## α-cristobalite SiO2(101) with 4.9 single silanols per nm², reaction O-H* + AsCl3 → O-AsCl2* + HCl (first ligand exchange), 1.63 nm² cell
HSE06-D3(BJ)//r²SCAN+rVV10 with a CCSD(T) cluster correction results
remark: r2SCAN+rVV10 missed its lab check on barriers
forward barrier from the adsorbed state: 1.09 eV
transition-state energy relative to the separated reactants: 0.47 eV
activation barrier for the reverse reaction, starting from the adsorbed products: 0.79 eV
maximum rise in energy from any state to a later one on the full reaction and desorption profile: 1.09 eV

## amorphous Si2N2O with 1.7 NH2, 3.4 OH and 3.4 NH per nm², etch step (*N)(*O)2Si(NH2) + H2O(g) → (*N)(*O)2Si(OH) + NH3(g) (H2O replacing NH2), at the Si that starts bonded to O at 1.63, O at 1.64, N at 1.71 and N at 1.72 Å, whose 1.71 Å bond breaks, 1.18 nm² cell
r²SCAN+rVV10 results
remark: this method missed its lab check on barriers; its edge-sharing tetrahedra may be unusually reactive; one patch of a glass that a learned potential made; one site of one small amorphous model; the surface is metastable, as it has a lower form
forward barrier from the adsorbed state: 1.36 eV
transition-state energy relative to the separated reactants: 0.45 eV
E<sub>a</sub>,rev (from adsorbed products): 1.40 eV

## Ge(100)-(2×1):Br with one Br on each dimer atom, etch step (*Ge)2(*GeBr)GeBr + Br(g) → Ge-Br-Ge, with the radical bridging the two atoms whose bond has parted (Br• breaking the Ge-Ge dimer bond), periodic surface cell, 1.28 nm² in area
HSE06-D3(BJ)//r²SCAN+rVV10 with a ωB97M-V cluster correction results
remark: r2SCAN+rVV10 missed its lab check on barriers; a barrierless path may exist; semilocal DFT tends to lower or remove radicals' barriers; the saddle may be that of another motion
activation energy from the initial state: 0.16 eV
reverse reaction barrier: 0.75 eV
overall activation energy, taken as the largest climb from any state to a later one: 0.16 eV

## uncovered monoclinic ZrO<sub>2</sub> (001), etch step NF3(g) → F (on 2 Zr) + NF2 (near the surface, with no covalent bond to it) (NF3 breaking its N-F bond), periodic surface cell, 1.07 nm² in area
HSE06-D3(BJ)//r²SCAN+rVV10 results
remark: not checked against measurements; the surface is metastable, as it has a lower form
activation energy E<sub>a</sub>, referenced to the adsorbed state: 0.51 eV
transition-state energy relative to the separated reactants: 0.28 eV
reverse reaction barrier: 1.28 eV
overall activation energy, taken as the largest climb from any state to a later one: 0.51 eV

## AlN(10-10) with coadsorbed OH (one on each surface Al) and H (one on each surface N), etch step *Al + *OH + HF(g) + H2O(g) → *Al-F + H2O(g) + H2O(g) (HF turning OH into H2O, with H2O as the proton's relay), simulation box with 0.93 nm² in-plane area
HSE06-D3(BJ)//r²SCAN+rVV10 results
remark: not checked against measurements; the surface is metastable, as it has a lower form
forward barrier from the adsorbed state: 0.48 eV
transition-state energy relative to the separated reactants: -0.69 eV
E<sub>a</sub>,rev (from adsorbed products): 0.57 eV
largest forward energy span between any two states of the reaction profile, including desorption: 0.88 eV

## otherwise bare GaN(10-10), reaction H* + H* → H2(g) (recombinative desorption) at two bonded surface atoms (Sc-H and N-H), slab model with a 1.32 nm² lateral cell
r²SCAN+rVV10 results
remark: this method missed its lab check on barriers
activation energy E<sub>a</sub>: 0.84 eV
E<sub>a</sub>,rev (from adsorbed products): 0.29 eV
maximum uphill energy along the full pathway through desorption, from any state to any later one: 0.84 eV

## a-Si<sub>3</sub>N<sub>4</sub> surface model with 4.3 NH<sub>2</sub> sites and 4.3 NH sites per nm², etch step (*N)3Si(NH2) + HF(g) + NH3(g) → (*N)2SiF(NH2) + *NH + NH3(g) (HF breaking the Si-N back bond, with NH3 as the proton's relay), surface Si with pre-reaction bonds to N of 1.73, 1.73, 1.79 and 1.79 Å, of which the 1.79 Å one breaks, lateral cell area 1.16 nm²
RPBE//r²SCAN+rVV10 results
remark: r2SCAN+rVV10 missed its lab check on barriers; a higher saddle may lie on the way; a lower path may exist; its edge-sharing tetrahedra may be unusually reactive; one patch of a glass that a learned potential made; one site of one small amorphous model; other bonds change too; the saddle covers only a later part of the step; the surface is metastable, as it has a lower form
forward barrier from the adsorbed state: 1.06 eV
transition-state energy relative to the separated reactants: 0.38 eV
largest forward energy span between any two states of the reaction profile, including desorption: 1.06 eV

## H-terminated Si(100)-(2×1) (one H per dimer atom), etch step (*Si)2SiI2 → the surface without it + SiI2(g) (SiI2 leaving; once the site has reacted with 1 HI), simulation box with 1.18 nm² in-plane area
rev-vdW-DF2//r²SCAN+rVV10 results
remark: r2SCAN+rVV10 missed its lab check on barriers; no saddle was found
reaction barrier: 2.80 eV

## clean GaSb (110), reaction Zn(CH3)2(g) → ZnCH3* + CH3* (dissociative adsorption; ZnCH3 goes to the Sb atom and CH3 to the Ga atom) at two bonded surface atoms (bare Ga and bare Sb), slab model with a 1.58 nm² lateral cell
rev-vdW-DF2//r²SCAN+rVV10 results
remark: r2SCAN+rVV10 missed its lab check on barriers
E<sub>a</sub> (relative to the adsorbed state): 0.34 eV
transition-state energy relative to the separated reactants: -0.15 eV
E<sub>a</sub>,rev: 0.78 eV
overall reaction barrier, maximum energy rise from any state to a subsequent state: 0.34 eV

## MgCl<sub>2</sub>(10-14), ligand transfer Cl* + Hdmae → dmae* + HCl (dmae = 2-dimethylaminoethoxide), which hands dmae to a top Mg atom (originally bonded to 5 Cl), periodic surface cell, 1.56 nm² in area
HSE06-D3(BJ)//r²SCAN+rVV10 results
remark: r2SCAN+rVV10 missed its lab check on barriers; a lower path may exist
activation energy E<sub>a</sub>, referenced to the adsorbed state: 1.34 eV
transition-state energy relative to the separated reactants: -0.11 eV
reverse activation barrier relative to the adsorbed products: 0.54 eV

## LaF<sub>3</sub>(0001), ligand transfer F* + HfCl4 → Cl* + HfFCl3, which hands Cl to a top La atom (originally bonded to 9 F), periodic surface cell, 1.33 nm² in area
ωB97M-V//r²SCAN+rVV10 results
remark: r2SCAN+rVV10 missed its lab check on barriers; a higher saddle may lie on the way; a lower path may exist
activation energy E<sub>a</sub>, referenced to the adsorbed state: 0.58 eV
transition-state energy relative to the separated reactants: -1.59 eV
reverse activation barrier relative to the adsorbed products: 0.72 eV
effective activation energy E<sub>a</sub>,eff (largest uphill climb from any state to a later one, desorption included): 1.90 eV

## unpassivated Ni(111) surface, reaction CoCp(CO)2 → Co(C5H5)(CO)* + CO* (dissociative adsorption), slab model with a 0.83 nm² lateral cell
rev-vdW-DF2//r²SCAN+rVV10 results
remark: r2SCAN+rVV10 missed its lab check on barriers
E<sub>a</sub> (relative to the adsorbed state): 0.06 eV
transition-state energy relative to the separated reactants: -2.35 eV
E<sub>a</sub>,rev: 0.60 eV

## unpassivated Nb(110) surface, reaction WF6 → WF5* + F* (dissociative adsorption), slab model with a 1.23 nm² lateral cell
RPBE//r²SCAN+rVV10 results
remark: r2SCAN+rVV10 missed its lab check on barriers; a structure isn't fully relaxed; other bonds change too
activation energy from the start of the reaction path: 0.10 eV
transition-state energy relative to the separated reactants: -0.95 eV
E<sub>a</sub>,rev: 2.10 eV

## clean (100) surface of TiN, reaction N2H4 → NHNH2* + H* (dissociative adsorption), slab model with a 1.16 nm² lateral cell
rev-vdW-DF2//r²SCAN+rVV10 results
remark: r2SCAN+rVV10 missed its lab check on barriers; its electronic state is in doubt
E<sub>a</sub> (relative to the adsorbed state): 0.73 eV
transition-state energy relative to the separated reactants: -0.37 eV
E<sub>a</sub>,rev: 0.02 eV

## hydroxylated α-Al2O3(0001), with 15.3 bridging OH per nm², reaction O-H* + Al(acac)3 → O-Al(acac)2* + Hacac (first ligand exchange), 1.37 nm² cell
rev-vdW-DF2//r²SCAN+rVV10 results
remark: r2SCAN+rVV10 missed its lab check on barriers; a higher saddle may lie on the way; crowded by its periodic images; other bonds change too
forward barrier from the adsorbed state: 0.96 eV
transition-state energy relative to the separated reactants: -0.37 eV
activation barrier for the reverse reaction, starting from the adsorbed products: 0.04 eV

## amorphous LaAlO3, reaction Al-O + H2O → Al-OH + H-O of one molecule with one Al-O bond, at one 1.75 Å bond picked as typical, with the attacked Al bonded to 4 O, and the leaving O to 2 Al and 2 La at angles of 85°, 121° and 126° to the bond
r²SCAN+rVV10 results
remark: barely checked against measurements; a learned potential made the glass; other bonds change too; probably about 0.2 eV too low, to judge by coupled cluster on molecules; the search is unsure in glasses with a metal; includes the molecule's move from another atom, where it may react more easily
ΔE‡ relative to the molecule's lowest minimum beside the bond: 0.66 eV

## hydroxylated m-HfO<sub>2</sub>(-111) (2.3 terminal OH nm⁻², 2.3 bridging OH nm⁻²), reaction O-H* + ZrBr4 → O-ZrBr3* + HBr (first ligand exchange), simulation box cross-sectional area: 1.31 nm2
r²SCAN+rVV10 results
remark: this method missed its lab check on barriers; a barrierless path may exist; a higher saddle may lie on the way; a lower path may exist; other bonds change too
forward barrier from the adsorbed state: 1.40 eV
transition-state energy relative to the separated reactants: -1.60 eV
activation barrier for the reverse reaction, starting from the adsorbed products: 0.29 eV

## a-Si:H (10% H, H<sub>12</sub>Si<sub>108</sub> cell), reaction Si-Si + CH3OH → Si-OCH3 + H-Si of one molecule with one Si-Si bond, representative site, bond length 2.36 Å, first shell of attacked Si: 4 Si, first shell of leaving Si: 4 Si at 88°, 102°, 111° to the bond
r²SCAN on r²SCAN+rVV10 geometries results
remark: barely checked against measurements; a learned potential made the glass; probably about 0.2 eV too low, to judge by coupled cluster on molecules; the highest of 3 saddles
ΔE‡ relative to the molecule's lowest minimum beside the bond: 3.02 eV

## MgF<sub>2</sub>(110), ligand transfer F* + GeCl4 → Cl* + GeFCl3, which hands Cl to a top Mg atom (originally bonded to 5 F), periodic surface cell, 1.58 nm² in area
ωB97M-V//r²SCAN+rVV10 results
remark: r2SCAN+rVV10 missed its lab check on barriers; the products lie above the transition state; the saddle covers only part of the step
activation energy E<sub>a</sub>, referenced to the adsorbed state: 0.51 eV
transition-state energy relative to the separated reactants: -0.24 eV

## F-terminated Si<sub>0.5</sub>Ge<sub>0.5</sub>(100)-(2×1) with one F per dimer atom, etch step (*Ge)(*Si)GeF2 + HF(g) → (*Si)GeF3 + *GeH (HF breaking the Ge-Ge back bond; once the site has reacted with 1 F2), at the Ge initially bonded to F at 1.72 and 1.78 Å, Si at 2.40 Å and Ge at 2.43 Å, breaking its 2.43 Å bond, 1.22 nm² cell
r²SCAN+rVV10 results
remark: this method missed its lab check on barriers; one random arrangement of the alloy
forward barrier from the adsorbed state: 1.96 eV
transition-state energy relative to the separated reactants: 1.39 eV
E<sub>a</sub>,rev: 1.41 eV

## adsorbate-free GaP(001) in the 2×4 mixed-dimer structure, reaction Ga(C2H5)3(g) → Ga(C2H5)2* + C2H5* (dissociative adsorption; Ga(C2H5)2 goes to the P atom and C2H5 to the Ga atom) at the two atoms of one dimer (bare Ga and bare P), slab model with a 2.36 nm² lateral cell
rev-vdW-DF2//r²SCAN+rVV10 results
remark: r2SCAN+rVV10 missed its lab check on barriers
E<sub>a</sub> (relative to the adsorbed state): 0.45 eV
transition-state energy relative to the separated reactants: -0.52 eV
E<sub>a</sub>,rev: 0.89 eV
overall reaction barrier, maximum energy rise from any state to a subsequent state: 0.45 eV

## TeO<sub>2</sub> in the amorphous state, reaction Te-O + NH3 → Te-NH2 + H-O of one molecule with one Te-O bond, one representative site, d(Te–O) = 2.03 Å, ∠Te–O–Te = 123°, attacked Te bound to 4 O, leaving O to 2 Te
PBE0-D3(BJ) on r²SCAN+rVV10 geometries results
remark: barely checked against measurements; a learned potential made the glass; other bonds change too; probably about 0.2 eV too low, to judge by coupled cluster on molecules; includes the molecule's move from another atom, where it may react more easily; the attacked bond doesn't fully break
ΔE‡ relative to the molecule's lowest minimum beside the bond: 2.30 eV

## a-C:H (36 at.% H, C<sub>96</sub>H<sub>54</sub>), reaction C-C + HBr → C-Br + H-C of one molecule with one C-C bond, for the bond with the lowest-energy transition state found
PBE0-D3(BJ) on r²SCAN+rVV10 geometries results
remark: barely checked against measurements; the glass is a bond-switching model; probably about 0.2 eV too low, to judge by coupled cluster on molecules; the molecule may have easier ways to react
ΔE‡ relative to the molecule's lowest minimum beside the bond: 0.87 eV

## clean bixbyite-type In<sub>2</sub>O<sub>3</sub>(111), etch step CCl4(g) → CCl3 (near the surface, with no covalent bond to it) + Cl (on 2 In), where the CCl3 is held as a cation (CCl4 breaking its C-Cl bond), simulation box with 1.78 nm² in-plane area
RPBE//r²SCAN+rVV10 results
remark: not checked against measurements
forward barrier from the adsorbed state: 0.47 eV
transition-state energy relative to the separated reactants: 0.73 eV
E<sub>a</sub>,rev: 0.23 eV
effective barrier (largest energy rise from an earlier to a later state along the pathway): 0.73 eV

## hydroxylated β-Ga2O3(010), with 5.8 terminal OH and 5.8 bridging OH per nm², reaction O-InEt2* + H2O → O-InEt(OH)* + C2H6 (co-reactant's ligand exchange; following O-H* + InEt3 → O-InEt2* + C2H6; the grafted In is bonded to one O and two OH of the surface), 1.37 nm² cell
rev-vdW-DF2//r²SCAN+rVV10 results
remark: r2SCAN+rVV10 missed its lab check on barriers; a higher saddle may lie on the way; a lower path may exist; the saddle covers only a later part of the step
E<sub>a</sub> (relative to the adsorbed state): 1.00 eV
transition-state energy relative to the separated reactants: 0.26 eV

## otherwise H-terminated Ge(001)-(2×1), reaction B2H6(g) → BH3* + BH3(g) (dissociative adsorption; one BH3 stays on the Ge atom) at the two atoms of one dimer (bare Ge and bare P), slab model with a 2.56 nm² lateral cell
r²SCAN+rVV10 results
remark: this method missed its lab check on barriers; a lower path may exist; no saddle was found
E<sub>a</sub> (relative to the adsorbed state): 1.52 eV

## β-ZrF<sub>4</sub>(100) surface, ligand transfer F* + Al(CH3)2(OCH3) → OCH3* + AlF(CH3)2, which hands OCH3 to a top Zr atom (originally bonded to 6 F), periodic surface cell, 1.54 nm² in area
rev-vdW-DF2//r²SCAN+rVV10 results
remark: r2SCAN+rVV10 missed its lab check on barriers; a higher saddle may lie on the way; a lower path may exist
activation energy E<sub>a</sub>, referenced to the adsorbed state: 0.43 eV
transition-state energy relative to the separated reactants: -1.68 eV
reverse activation barrier relative to the adsorbed products: 0.42 eV

## clean InP (110), reaction Mg(C5H5)2(g) → MgC5H5* + C5H5* (dissociative adsorption; MgC5H5 goes to the In atom and C5H5 to the P atom) at two top atoms that face each other across a trough (bare In and bare P), slab model with a 1.47 nm² lateral cell
RPBE//r²SCAN+rVV10 results
remark: r2SCAN+rVV10 missed its lab check on barriers; a lower path may exist
E<sub>act</sub>, greatest rise from an energy minimum to a first-order saddle point: 1.52 eV
transition-state energy relative to the separated reactants: 1.66 eV
back-reaction barrier (largest minimum-to-saddle climb): 0.14 eV
overall reaction barrier, maximum energy rise from any state to a subsequent state: 1.66 eV

## HfF<sub>4</sub> (amorphous), ligand transfer F* + TiCl4 → Cl* + TiFCl3, which hands Cl to a top Hf atom (originally bonded to 6 F), periodic surface cell, 1.39 nm² in area
RPBE//r²SCAN+rVV10 results
remark: r2SCAN+rVV10 missed its lab check on barriers; a higher saddle may lie on the way; a lower path may exist; one site of one small amorphous model
activation energy E<sub>a</sub>, referenced to the adsorbed state: -0.16 eV
transition-state energy relative to the separated reactants: 0.38 eV
reverse activation barrier relative to the adsorbed products: -0.07 eV

## adsorbate-free Ge(001)-(2×1), reaction BH3(g) → BH2* + H* (dissociative adsorption; BH2 goes to the Ge atom and H to the Sn atom) at neighbouring atoms of two dimers in one row (bare Ge and bare Sn), slab model with a 2.56 nm² lateral cell
HSE06-D3(BJ)//r²SCAN+rVV10 results
remark: r2SCAN+rVV10 missed its lab check on barriers
E<sub>a</sub> (relative to the adsorbed state): 0.96 eV
transition-state energy relative to the separated reactants: -0.49 eV

## amorphous SiBCN with 8 at.% H (Si<sub>28</sub>B<sub>24</sub>N<sub>54</sub>C<sub>8</sub>H<sub>10</sub> model), reaction Si-C + CH3OH → Si-OCH3 + H-C of one molecule with one Si-C bond, one reaction site chosen for its low-lying saddle point, scissile bond 1.82 Å, target Si with a first shell of 3 N and 1 C, leaving C with 1 B and 2 Si at 106° and 133° to the scissile bond
rev-vdW-DF2 on r²SCAN+rVV10 geometries results
remark: barely checked against measurements; the glass is a bond-switching model; other bonds change too; this glass's gap and easiest reactions may be those of defects; probably about 0.2 eV too low, to judge by coupled cluster on molecules; the attacked bond doesn't fully break
ΔE‡ relative to the molecule's lowest minimum beside the bond: 0.67 eV

## hydroxylated wurtzite ZnO(0001), with 5.6 bridging OH per nm², reaction O-H* + InCp → O-In* + CpH (first ligand exchange), 1.08 nm² cell
rev-vdW-DF2//r²SCAN+rVV10 results
remark: r2SCAN+rVV10 missed its lab check on barriers; the polar slab has an unscreened field
E<sub>a</sub> (relative to the adsorbed state): 1.01 eV
transition-state energy relative to the separated reactants: -0.12 eV
E<sub>a</sub>,rev (from adsorbed products): 0.27 eV
maximum uphill energy along the full pathway through desorption, from any state to any later one: 1.10 eV